Simulation summary

1. Ni4Cu2Be3Si3 (P-3m1): r²SCAN shear modulus μ 76 GPa, E 203 GPa
2. (111) Mo2O3 surface (Ia-3): r2SCAN+U (remark: with the H2O split) H2O adsorption energy at a metal or metalloid cation site -1.33 eV, relative energy of adsorption ΔEad(CO) − ΔEad(H2O) at a surface metal or metalloid ion 0.28 eV
3. ScMgSbTe (P4/mmm): r²SCAN formation energy per atom -1.0 eV atom⁻¹
4. KSrCa3Co8GaGe7 (I4mm): r2SCAN+rVV10 volume 19 Å^3/atom
5. (001) Ca3LaFe8As8 surface (P4/mmm), slab: large: r²SCAN hydrogen adsorption energy calculated with the r²SCAN functional 0.30 eV, r²SCAN adsorption energy of CO -0.60 eV, ΔE(H*) − ΔE(CO*) computed with r2SCAN 0.90 eV
6. Be3TeSe2 (Cmc21): a search for surface states (r2SCAN+rVV10) (remark: may differ on a face or cut of like energy) computed total extent of surface states into the band gap 0.24 eV, computed extension of filled surface states into the gap from the valence band edge 0.00 eV, computed in-gap extent of unoccupied surface states below the bulk CBM 0.24 eV
7. NaLi2VO4 (I-42m), neutral Va_O: r2SCAN+U change in total cell magnetization due to one vacancy 0.00 μ_B
8. YAlBr6 (P-1): r2SCAN+U, at the excited state's structure Ce³⁺ 5d-to-CB energy separation ΔE 1.35 eV
9. Mg11Ni24VO36 (Cmmm): r2SCANh (remark: the magnetic order is undecided) magnetic moment 0.0 μB per atom
10. Sr16UW7O40 (P1): r2SCANh D_calc 6.59 g/cc, energy above the convex hull of competing phases 17 meV atom⁻¹
11. (101) UO2Cl2 surface (Pnma): HSE06, with the vacuum from r2SCAN+rVV10 HSE06 depth of the valence band maximum below the vacuum level 8.62 eV, hybrid-functional (HSE06) electron affinity at the most stable facet 5.17 eV
12. Nb11Pd (P4/mmm): r²SCAN formation energy per atom -0.1 eV atom⁻¹